crystal	system	theory	remark	result
interstitial O atom in the vicinity of the a-HfO2/a-InGa3Zn2O8 interface	within amorphous HfO2, 0.7 Å off interface 1, attached to 1 O in charge state q = +2, to 2 Hf and 2 Zn in charge state q = -2	DFT-r2SCAN	one site in one model; the glass itself may hold the carrier; includes a wider rearrangement of the stack; not converged with the cell's size; its depth differs with its charge; the same calculation in HSE06 missed its lab check	(+1/0) charge transition level above the VBM of amorphous InGa3Zn2O8 0.66 eV
nitrogen on the oxygen site near the interface of a-Al2O3 on a-InGa3Zn2O8	5.2 Å from interface 1 in a-Al2O3, coordinated by 4 Al	HISS	one site in one model; the same calculation in HSE06 missed its lab check	(0/-1) charge transition level above the VBM of amorphous InGa3Zn2O8 2.89 eV